We ran DFT-HSE06 on a (110) slab of TiWMoAl (F4̄3m) (film 8.8 angstroms in thickness) and found that its calculated band gap is 0.00 eV.

When Sc₂ZrNi₄Si₄ (Immm) is calculated with rSCAN, the density of states within about 0.4 eV of the Fermi level is 0.498 states/eV per atom.

We ran MACE-MPA-0 (machine-learned potential) on a (101̄0) slab of Zn₃Se₂Te (P6₃mc) (film 7.1 angstroms in thickness) and found that its surface energy is 0.21 J/m².

We ran DFT (LDA) on a (101̄0) slab of NiGaF₆ (R3̄) (film 5.6 angstroms in thickness) and found that its electron affinity is 8.72 eV.